According to RPBE + Boltzmann transport, Li2RhGa [#216] (remark: the same calculation in r2SCAN missed its lab check) has a resistivity due to electron-phonon scattering at 295 K of 8.67 μΩ cm, a resistivity due to electron-phonon scattering at 373 K of 11.3 μΩ cm and a resistivity due to electron-phonon scattering at 673 K of 21.1 μΩ cm.

According to r²SCAN-D4//ωB97X-D3(BJ), the gas-phase DEA reaction PH(SiH3) + e⁻ → P(SiH3)⁻ + H (remark: not checked against measurements) has an Eth (thermochemical, 0 K) of 1.57 eV.